compound, symmetry, method, result
intermetallic MoNiRh, Imm2, DFT (r2SCAN), plasma energy ħω_p 6.00 eV; RMS Fermi velocity 5.08 ×10⁵ m/s; ρλ 7.32 ×10⁻¹⁶ Ω m²; minimum plasma frequency 4.30 eV; largest principal plasma frequency 7.58 eV; ρ × λ (best axis) 4.57 ×10⁻¹⁶ Ω m²
Hf2ON2, P1, r²SCAN shifted to the HSE06 gap, photon energy at which the direct absorption coefficient reaches 1 μm⁻¹ 3.74 eV; calculated absorption edge offset above E_g 0.61 eV; photon energy at which the direct absorption coefficient reaches 10 μm⁻¹ 4.24 eV; direct contribution to the absorption coefficient at 589 nm 0.00 per μm; η_max of an ideal 0.5 μm thick solar cell (direct transitions only) 0.8 %
In2(O2)F6, Fmmm, r²SCAN+rVV10, mean atomic volume 17 Å^3/atom
Y2CS, R-3m, DFT (r2SCAN), band-gap shift per unit pressure -27.7 meV/GPa; calculated dE_g/d ln V 3.04 eV; calculated slope of the minimum direct gap vs. ln(V/V_0) 3.19 eV; B 110 GPa